First-principles data

a regular Ge-Ge bond with added F near the interface of GeO2 on Ge(001), 1.1 Å into the Ge from interface 1; r2SCAN meta-GGA (remark: one site in one model; shallow levels aren't counted); equilibrium charge state at E$_F$ = E$_{VBM}$ of Ge: 1 e; defect charge state with the Fermi level at the Ge conduction band edge: -1 e